First-principles data

amorphous SiO$_2$ with a surface OH concentration of 4.1 × 10¹⁴ cm⁻², etch step (*O)SiF3 + HF(g) + HF(g) → *OH + HF(g) + SiF4(g) (HF breaking the last Si-O back bond, with a second HF as the proton's relay; once the site has reacted with 2 HF), reactant-state bonds at one Si centre: r(Si–F) = 1.56/1.57/1.57 Å, r(Si–O) = 1.60 Å, cell area = 1.45 nm² / ωB97M-V//r2SCAN+rVV10 with a CCSD(T) cluster correction (remark: r2SCAN+rVV10 missed its lab check on barriers; a higher saddle may lie on the way; one patch of a glass that a learned potential made; one site of one small amorphous model; the surface is metastable, as it has a lower form) / energy barrier from the adsorbed state: 1.12 eV / energy of the TS referenced to the separated reactants: 0.25 eV / activation energy of the reverse reaction, measured from the adsorbed products: 0.97 eV
Si(100)-(2×1) with one NH$_2$ and one H per dimer, all NH$_2$ on the same side of the dimer row, reaction N-H* + SiH2Cl2 → N-SiH2Cl* + HCl (first ligand exchange), cell cross-section 1.18 nm² parallel to the surface / ωB97M-V//r2SCAN+rVV10 (remark: r2SCAN+rVV10 missed its lab check on barriers; a barrierless path may exist; a lower path may exist; the saddle covers only part of the step) / E$_a$ from an intermediate: 0.31 eV / apparent barrier referenced to separated reactants: -0.16 eV / E$_a$,overall incl. desorption (largest energy increase from any state to a later one): 0.51 eV